Task: estimate the PBE result for rhombohedral double perovskite Ba<sub>2</sub>BiSbO<sub>6</sub> (remark: doubtful: the cell is unstable against strain in DFT).
Answer: E<sub>Hill</sub> 121.5 GPa